* hexagonal C(0001) on InGaZnO₄(112̄0): r²SCAN+rVV10 minimum interfacial distance 3.02 Å, interface dipole -0.46 eV
* NbP(103) on CdCl₂(0001): r²SCAN+rVV10 (remark: this method failed a lab check: work of separation) separation work 0.25 J/m²
* HfSi on a-HfSiO₄: DFT-r2SCAN (remark: a learned potential made the glass; this method failed a lab check: effective work function on HfO₂) effective work function 4.002 eV
* HfS₂(0001) covered by MgO₂H₂(0001): r²SCAN+rVV10 with HSE06 band edges VBM of MgO₂H₂ relative to HfS₂ 0.67 eV, CBM of MgO₂H₂ relative to HfS₂ 5.37 eV
* BeTe(110) contacted by Nb₂AlC: DFT-r2SCAN interfacial energy 0.83 J/m²
* Pm-3m YPd3(111) on C2/c Ta2O5(100): r²SCAN+rVV10 with HSE06 band edges (remark: this method failed a lab check: a barrier's change between two metals on one substrate) n-type Schottky barrier 0.42 eV, p-type Schottky barrier 4.27 eV
* CoSe in bilayer form: r²SCAN+rVV10 interfacial normal stiffness 77.7 GPa/nm, shear stiffness Ks 26.4 GPa/nm, z_min(upper-layer nuclei) − z_max(lower-layer nuclei) 2.561 Å
* Nb₃S₄(101̄0) on HfS₂(0001): r²SCAN+rVV10 minimum interfacial distance 2.50 Å, interface dipole -1.62 eV
* Pb(111)–Li₃PO₄(110) interface: r²SCAN+rVV10 (remark: this method failed a lab check: a work of adhesion's change between two substrates) ideal work of separation (W_sep) 0.28 J/m², effective work of adhesion min(W_sep, 2γ_metal) 0.28 J/m², contact angle (CA) 114 deg
* CdTe–CdₓMg₁₋ₓTe (x = 0.875) heterointerface, coherently strained to (001)-oriented CdTe: HSE06 + spin-orbit coupling CBM of Cd₀.₈₇₅Mg₀.₁₂₅Te relative to CdTe 0.107 eV, VBM of CdTe relative to Cd₀.₈₇₅Mg₀.₁₂₅Te 0.076 eV, computed band gap of CdTe 1.266 eV, computed band gap of Cd₀.₈₇₅Mg₀.₁₂₅Te 1.450 eV
* Si(001) contacted by AuSn: r²SCAN with HSE06 band edges (remark: this method failed its lab check) n-type Schottky barrier 0.65 eV, p-type Schottky barrier 0.47 eV
* ScS(100) on SnO₂(100): r²SCAN+rVV10 (remark: this method failed a lab check: work of separation) separation work 2.42 J/m²